formula	space group	system	method	remark	result
AlAs	F-43m, no. 216	substitutional Mg on the Al site at the Al-core 30° Shockley partial, Burgers vector 1/6⟨112⟩, line along ⟨110⟩, glide plane (111), core structure: glide set, with its core atoms paired along the line, one defect per 16.1 Å of line	r²SCAN	this method missed its lab check in Si; includes the potential of a charged line, which depends on the cell	E<sub>b</sub> to the dislocation (E<sub>b</sub> > 0 attractive), E<sub>F</sub> − E<sub>VBM</sub> = 0.69 eV 0.96 eV; E<sub>b</sub> to the dislocation (E<sub>b</sub> > 0 attractive), E<sub>F</sub> − E<sub>VBM</sub> = 1.4 eV 0.16 eV
AsGa	F-43m, no. 216	Fe_Ga at the As core of the perfect 60° dislocation, Burgers vector 1/2⟨110⟩, line along ⟨110⟩, glide plane (111), core structure: glide set, with a 5/7 ring and a single period, one defect per 16.0 Å of line	r²SCAN	this method missed its lab check in Si; includes the potential of a charged line, which depends on the cell	defect–dislocation binding energy for q = -1, positive for attraction 0.33 eV
GaN	P6<sub>3</sub>mc, no. 186	Ni substituting for Ga at an a-type threading edge dislocation (TED), Burgers vector 1/3⟨11-20⟩, line along [0001], glide plane (1-100), core structure: 8 ring, one defect per 10.4 Å of line	r²SCAN	this method missed its lab check in Si; the clean core has a lower form, which was corrected for	binding energy to the dislocation (positive = attractive) for a mid-gap Fermi level, charge state -1 at the core and 0 in the bulk 0.94 eV; defect–dislocation binding energy for q = 0, positive for attraction 0.88 eV; defect–dislocation binding energy for q = -1, positive for attraction 1.26 eV
InP	F-43m, no. 216	substitutional Si on the In site at a perfect screw dislocation, Burgers vector 1/2⟨110⟩, line along ⟨110⟩, core structure: glide set, reconstructed with a double period, one defect per 16.7 Å of line	HSE06 on r²SCAN geometries	the same calculation in r2SCAN missed its lab check in Si	defect–dislocation binding energy for q = +1, positive for attraction 0.23 eV